Computed values

Compound, System, Functional, Remark, Polar displacement in the film's middle as a share of the bulk's (along the bulk's direction) [%], Polar displacement of the cations relative to the anions in the film's middle (in-plane magnitude) [Å], Polar displacement of the cations relative to the anions in the film's middle (toward the positive face) [Å]
a free-standing (111) film of 4 cation layers cut from polar orthorhombic (Pca21) Hf0.5Zr0.5O2, "polar axis c, Hf and Zr in alternate planes, 1×2 cell, with 1 × (O²⁻ added on the positive face and O²⁻ taken off on the negative face) per 91 Å² cell", r2SCAN+rVV10, not checked against measurements, 100, 0.233, 0.170